{"formula": "zinc-blende gallium arsenide", "sg": "F-43m, No. 216", "case": "Ga-site Pt, charge -2, spin 1/2, about Cs symmetry, nucleus: As with 3 Ga at 2.40 to 2.43 Å and 1 Pt at 2.41 Å, 2.41 Å from the atom with the most spin, mean of 2 alike", "xc": "PBEsol on HSE06 geometries", "⁷⁵As NQCC [MHz]": -59.1, "net unpaired spin inside the atomic Voronoi polyhedron [electrons]": 0.047}